{"formula": "yttrium copper oxide (YCu2O4)", "sg": "C2/c", "case": "P-on-O substitution (P_O), site fraction 1/16", "xc": "PBEsol+DMFT", "largest paramagnetic-state d-shell local moment at long times [μ_B]": 0.826, "largest instantaneous d-shell moment m_inst [μ_B]": 0.952}
{"formula": "Ti-Au-Ga compound TiAu2Ga", "sg": "P4/mmm", "case": "neutral Au-site vacancy (V_Au), 32-atom cell, μ_i = μ_i(pure element)", "xc": "GGA-PBEsol", "energy of formation [eV]": 1.15}
{"formula": "potassium sodium mercury arsenide (K2Na2HgAs2)", "sg": "R-3m", "case": "(11-20) surface plane, slab thickness = 13.3 Å", "xc": "GGA-PBEsol", "surface formation energy [J/m²]": 0.28}
{"formula": "CaB2C2", "sg": "I4/mcm", "xc": "HSE12", "calculated E_g [eV]": 1.21}
{"formula": "Sr-Pd-Ag compound Sr2PdAg", "sg": "P21/m", "case": "(0 1 0) surface plane, slab thickness = 9.2 Å", "xc": "PET-OMat-S (machine-learned potential)", "surface formation energy [J/m²]": 0.54}
{"formula": "Ba-Pd-Ni-Ga compound BaPdNiGa", "sg": "R3m", "case": "(11-20) surface plane, slab thickness = 6.4 Å", "xc": "DFT-LDA", "work function [eV]": 2.85}
{"formula": "magnesium vanadium gallium carbide (MgV4GaC2)", "sg": "P-6m2", "case": "(11-20) surface plane, slab thickness = 4.4 Å", "xc": "GGA-PBEsol", "work function [eV]": 3.95}
{"formula": "delta-Al3Pd2", "sg": "P-3m1", "case": "Zn-on-Pd substitution (Zn_Pd), site fraction 1/18", "xc": "SevenNet-l3i5 (machine-learned potential)", "energy of substitution [eV]": 1.76}